MoP in P-6m2, solute Sn atoms, element-rich limits at μ_i = μ_i(pure element) or where a vacancy formation energy reaches zero, other compounds neglected by r2SCAN (remark: this method missed its lab check) → equilibrium E_a for P-vacancy-assisted diffusion from the ground-state site, Mo-rich 3.87 eV, activation energy for P-vacancy-mediated diffusion at equilibrium under P-rich conditions, referenced to the most stable site 5.28 eV